DFT results

Task: estimate the HSE06 result for a neutral potassium vacancy defect (Vac_K) in KAuO2 (No. 63) (48-atom cell, from the pure elements) (remark: doubtful: it includes the strain energy of another functional's geometry).
Answer: formation energy 4.5 eV

Task: estimate the PET-OMat-S (machine-learned potential) result for a neutral Si vacancy in K3SiTe3 (C2/m) (28-atom cell, from the pure elements).
Answer: formation energy 2.5 eV

Task: estimate the PET-OMat-S (machine-learned potential) result for a neutral hydrogen interstitial (H_i) in MgIn4Ga4 (No. 139) (27-atom cell, from the pure elements) (remark: doubtful: it relaxed to a cell whose proportions differ from the given one's by over 8%).
Answer: formation energy 0.9 eV

Q: What does PBEsol give for a neutral bismuth antisite on the magnesium site (Bi_Mg) in Na3Mg2BiO6 (No. 12) (36-atom cell, from the pure elements)?
A: The formation energy is 5.0 eV.

Q: What does MACE-MPA-0+D3(BJ) (machine-learned potential) give for a neutral indium vacancy defect (Vac_In) (site 3 of 6) in In6AlAs2Sb5 (No. 8) (42-atom cell, from the pure elements)?
A: The formation energy is 1.0 eV.

Task: estimate the r2SCAN+D3(BJ)-ATM result for a neutral As vacancy (site 6 of 6) in InGaAl4As6 (Cm) (36-atom cell, from the pure elements).
Answer: formation energy 3.5 eV

Q: What does r²SCAN give for a neutral calcium vacancy defect (Vac_Ca) (5-fold site) in Ca4ZnSn2 (No. 166) (28-atom cell, from the pure elements)?
A: The formation energy is 1.7 eV.

Q: What does PET-OMat-S (machine-learned potential) give for a neutral platinum vacancy defect (Vac_Pt) (next to 9 Pt and 3 Ru) in Ru3RhPt2 (No. 156) (54-atom cell, from the pure elements)?
A: The formation energy is 1.0 eV.

Task: estimate the MACE-MPA-0 (machine-learned potential) result for a neutral Li interstitial in Hf2ZrSnSe8 (P2/m) (24-atom cell, from the pure elements) (remark: doubtful: it includes the strain energy of another functional's geometry).
Answer: formation energy -1.9 eV

Task: estimate the HSE06 result for a neutral Ar interstitial in Rb2TeO4 (I4/mmm) (35-atom cell, from the pure elements) (remark: doubtful: it includes the strain energy of another functional's geometry).
Answer: formation energy 3.5 eV

Q: What does r2SCAN+SOC give for a neutral indium vacancy defect (Vac_In) (10-fold site) in Sr2In3 (No. 43) (30-atom cell, In-rich) (remark: doubtful: it includes the strain energy of another functional's geometry)?
A: The formation energy is 1.0 eV.

Task: estimate the PBEsol result for a neutral copper antisite on the zinc site (Cu_Zn) (next to 7 Cu and 1 Ni) in NiCu2Zn3 (No. 164) (36-atom cell, from the pure elements) (remark: doubtful).
Answer: formation energy 0.3 eV

Q: What does HSE06 give for a neutral In interstitial in In6P2AsSb3 (Pmm2) (24-atom cell, from the pure elements) (remark: doubtful: it includes the strain energy of another functional's geometry)?
A: The formation energy is 2.2 eV.

Task: estimate the r²SCAN result for a neutral platinum vacancy defect (Vac_Pt) in PtNi2Si3 (No. 160) (24-atom cell, from the pure elements).
Answer: formation energy 1.8 eV

Q: What does r²SCAN give for a neutral nickel antisite on the aluminum site (Ni_Al) in Y3PdNiCuAl3 (No. 143) (27-atom cell, from the pure elements)?
A: The formation energy is 1.1 eV.

Task: estimate the PBEsol result for a neutral fluorine vacancy defect (Vac_F) in SrY2F8 (No. 123) (33-atom cell, from the pure elements).
Answer: formation energy 6.5 eV

Q: What does HSE06 give for a neutral palladium antisite on the indium site (Pd_In) (site 3 of 3) in PdIn6 (No. 123) (28-atom cell, Pd-rich) (remark: doubtful: it includes the strain energy of another functional's geometry)?
A: The formation energy is -1.1 eV.

Task: estimate the OFR2 result for a neutral Zn interstitial in LaZnHfAs3 (P21/m) (24-atom cell, from the pure elements) (remark: doubtful: it includes the strain energy of another functional's geometry).
Answer: formation energy 0.6 eV

Task: estimate the HSE06 result for a neutral Cu vacancy (5-fold site) in Sr2AgCu3P4 (P-4m2) (30-atom cell, from the pure elements) (remark: doubtful: it includes the strain energy of another functional's geometry).
Answer: formation energy 1.2 eV

Task: estimate the HSE06 result for a neutral sulfur vacancy defect (Vac_S) (next to 3 Cd and 1 Zn) in Cd2HgZnS4 (No. 1) (32-atom cell, from the pure elements) (remark: doubtful: it includes the strain energy of another functional's geometry).
Answer: formation energy 2.6 eV

Q: What does HSE06 give for a neutral P-on-Al antisite in Ga3Al2P3Sb2 (Cm) (30-atom cell, from the pure elements) (remark: doubtful: it includes the strain energy of another functional's geometry)?
A: The formation energy is 3.1 eV.

Q: What does HSE06 give for a neutral platinum antisite on the nickel site (Pt_Ni) in Fe2Co2PtNi (No. 156) (36-atom cell, from the pure elements) (remark: doubtful: it includes the strain energy of another functional's geometry)?
A: The formation energy is -0.2 eV.

Task: estimate the HSE06 result for a neutral Co-on-Mo antisite (site 1 of 2) in MoRuRhCo (Pm) (32-atom cell, from the pure elements) (remark: doubtful: it includes the strain energy of another functional's geometry).
Answer: formation energy -5.4 eV

Q: What does PBEsol give for a neutral lithium vacancy defect (Vac_Li) (site 2 of 2) in Li2TlAlSe4 (No. 82) (32-atom cell, from the pure elements)?
A: The formation energy is 3.3 eV.